DFT results

| Compound | Space group | System | Functional | Ionization energy [eV] | expt. |
|---|---|---|---|---|---|
| Bi4Te5S | C2/m | (100) surface | r2SCAN+rVV10 | 5.60 | - |
| Cu2PbS4Si | No. 154 | (10-10) surface | r²SCAN | 4.93 | - |
| Y2(SeO4)3 | Pbcn | (100) surface | r²SCAN | 7.83 | - |
| CdCu2GeS2Te2 | No. 31 | (010) surface | r²SCAN | 5.08 | - |
| CaCd2As2 | P-3m1 | (10-11) surface | r²SCAN | 4.12 | - |
| Cu3S2Se2Ta | No. 35 | (110) surface | r²SCAN | 4.73 | - |
| FeOCl-type zirconium nitride iodide | - | (001) surface | r2SCAN+D4 | 6.15 | - |
| CaSn4Te5 | No. 139 | (110) surface | r2SCAN+rVV10 | 4.38 | - |
| Cu2NiO4Sn | No. 10 | (11-1) surface | r²SCAN | 4.88 | - |
| O6Sn2Ti | No. 113 | (110) surface | r²SCAN | 7.80 | - |
| As2SSe2 | No. 12 | (100) surface | r2SCAN+rVV10 | 5.36 | - |
| silver tellurite | No. 14 | (100) surface | r²SCAN | 5.16 | - |
| rock-salt barium oxide | - | (100) surface | r2SCAN+rVV10 | 3.23 | BaO (Fm-3m): ionisation energy = 5 eV (photoemission threshold) |
| BeIn2Se4 | No. 121 | (103) surface | r2SCAN+rVV10 | 6.41 | - |
| Li2SrGeS4 | I-42m | (100) surface | r²SCAN | 6.66 | - |
| johannsenite (CaMnO6Si2) | - | (110) surface | r2SCAN+U | 5.93 | - |
| Ca2Ga2GeO7 | No. 4 | (10-2) surface | r2SCAN+rVV10 | 6.26 | - |
| Cu2ZrTe3 | C2/m | (20-1) surface | r²SCAN | 4.75 | - |
| orthorhombic sodium tantalate | No. 62 | (101) surface | r²SCAN | 5.58 | - |
| Mg2Sc2Ti2O9 | P-3c1 | (01-12) surface | r2SCAN+U+rVV10 | 5.70 | - |
| NiTeO3 | Pnma | (001) surface | r2SCAN+U | 5.94 | - |
| K3Li12O16RbSi4 | No. 87 | (130) surface | GGA-PBEsol | 3.83 | - |
| KCdAs | P4/nmm | (001) surface | r²SCAN | 1.91 | - |
| MnNa6Te4 | No. 186 | (10-10) surface | r2SCAN+rVV10 | 3.80 | - |